DFT results

According to rev-vdW-DF2//r2SCAN+rVV10, the reaction Cl* + SiMe3* → SiMe3Cl (ligand's removal by a reducing agent's fragment; following SiMe3Cl → SiMe3* + Cl*; the grafted Si is bonded to one Ir of the surface) on pristine Ir(111) surface (1.02 nm² cell) (remark: not checked against measurements) has an activation energy of 1.37 eV and an energy barrier of the reverse surface reaction, from adsorbed products of 0.83 eV.
According to r2SCAN meta-GGA, Ru migration by the vacancy mechanism in V2AlC (space group P63/mmc) (on Al's site, paired with a vacancy of Al) has a Ru magnetic moment in the lowest-energy configuration of 0.0 μB, a relaxation volume in the lowest-energy state of -1.1 Å3, a closest Ru-V contact in the lowest-energy structure of 2.71 Å and a closest Ru-Al contact in the lowest-energy structure of 2.80 Å.
According to ωB97M-V//r2SCAN+rVV10, the reaction Mo(PhEt)2 → Mo(PhEt)* + PhEt (Mo(PhEt)2 = bis(ethylbenzene)molybdenum) at a full inhibitor layer of butanal (bound by butanal → C4H8O*; 0.9 per nm²) on a-Si₃N₄ with an areal density of 4.3 per nm² for NH₂ and 4.3 per nm² for NH (1.16 nm² cell) (remark: not checked against measurements; from a constrained structure, not a true saddle; its edge-sharing tetrahedra may be unusually reactive; one patch of a glass that a learned potential made; the slab has a lower form) has a saddle-point energy relative to the isolated reactants of 0.39 eV.
According to optB88-vdW//rev-vdW-DF2, HfBr3 (space group P63/mcm) (remark: not checked against measurements; has imaginary modes; open d shells are described poorly without a U) has a ΔHf(298 K) from Hf(s) and Br₂(g, 1 bar), harmonic approximation of -1.609 eV/atom.
According to transition-state theory on optB88-vdW//r2SCAN+rVV10, bis(cyclopentadienyl)ruthenium adsorbed on a full inhibitor layer of trimethoxy(propyl)silane (bound by Si(nPr)(OMe)3 + H* → SiC5H13O2* + CH4O; 2.8 per nm²) on amorphous SiO2 with 4.1 OH per nm² (1.45 nm² cell) (remark: not checked against measurements; one patch of a glass that a learned potential made; the slab has a lower form; with estimated vibrations) has an Arrhenius Ea for molecular desorption at 250 °C of 0.58 eV, a common logarithm of k_des in s⁻¹ for the molecularly adsorbed species leaving intact at 150 °C of 9.3, a common logarithm of k_des in s⁻¹ for the molecularly adsorbed species leaving intact at 250 °C of 10.7 and a common logarithm of k_des in s⁻¹ for the molecularly adsorbed species leaving intact at 350 °C of 11.6.
According to r2SCAN meta-GGA, a free-standing 2.12 nm diameter [2-1-10] nanowire of Os (space group P63/mmc) (69 atoms per repeat) has a g(EF), electronic density of states per atom at the Fermi level of 0.827 states/(eV atom).
According to binary-encounter-Bethe (BEB) theory on Hartree-Fock orbitals with an ωB97M-V threshold, gaseous SiMeI (name: iodo(methyl)silicon) (remark: not checked against measurements) has a peak value of the total electron ionisation cross-section Q_ion of 12.0 Å² and an energy of the electron-impact ionisation cross-section maximum of 56 eV.
According to r2SCAN meta-GGA, an O atom (bonded to 1 Ga and 3 Zn; 3.00 Å from the defect) at interstitial H (charge -1; as H on metal; nearest metals Zn at 1.7 Å, In at 2.0 Å, In at 2.6 Å, Zn at 3.0 Å and Ga at 3.1 Å) in amorphous In-Ga-Zn oxide (In:Ga:Zn = 5:1:6) (remark: not checked against measurements; a learned potential made the glass; usually not the lowest form at this charge; without the cell's charged background, about 0.2 eV higher per unit of positive charge; with the core hole its sign may differ) has an O 1s binding energy shift in the initial-state approximation, relative to the O mean in the pristine film of 0.80 eV and an O 1s binding energy shift in the initial-state approximation, relative to the same atom without the defect of -0.07 eV.
At the harmonic transition-state theory on optB88-vdW//rev-vdW-DF2 level, the reaction CH₃C(O)CHCHCHCH* + O* → CH₃C(O)CHCHCHC* + OH* on the Rh(211) surface (remark: the same calculation in rev-vdW-DF2 missed its lab check on barriers) shows a log10 of the forward rate coefficient in s⁻¹ per surface site at 200 °C, for unit coverages of the reactants of 7.1, a log10 of the forward rate coefficient in s⁻¹ per surface site at 300 °C, for unit coverages of the reactants of 8.1, a log10 of the forward rate coefficient in s⁻¹ per surface site at 400 °C, for unit coverages of the reactants of 8.9 and a log10(k_rev/s⁻¹) at 300 °C, per site at unit coverages of 1.7.
At the r2SCAN on r2SCAN+rVV10 geometries level, a Cl atom (bonded to Ga of the surface) of reacted SiHCl3 (split into Cl2HSi (on O) and Cl (on Ga)) on non-crystalline InGaZnO₄ carrying 6.9 OH per nm² of surface (coverage 0.86 per nm²) (remark: one small patch, and a learned potential made the glass; the surface is metastable, as it has a lower form; other products may be lower) shows a ground-state Bader charge of Cl of -0.63 e, a QTAIM charge of Cl in the presence of the core hole, including the hole's charge of 0.10 e and a change in adsorbate Bader electron population from the ground state to the core-hole state (overestimates electron transfer) of 0.24.
According to rev-vdW-DF2, the reaction CNH2* → NH2* + C* on Si-terminated tetragonal WSi2(112) (remark: this method missed its lab check; the surface itself rearranges) has an Ea from the adsorbed reactant of 0.93 eV.
According to r2SCAN meta-GGA, a Zn atom (bonded to 3 O; to 4 O without the defect; 2.58 Å from the defect) at an O vacancy (charge 0; the missing O was bonded to 1 In and 3 Zn; nearest metals Zn at 1.6 Å, Zn at 1.7 Å, In at 2.2 Å, Zn at 2.6 Å and Zn at 3.1 Å) in a-InZnO (In:Zn = 1:5) (remark: not checked against measurements; a learned potential made the glass; with the core hole its sign may differ) has a Zn 1s binding energy shift in the initial-state approximation, relative to the Zn mean in the pristine film of 1.22 eV and a Zn 1s binding energy shift in the initial-state approximation, relative to the same atom without the defect of 0.67 eV.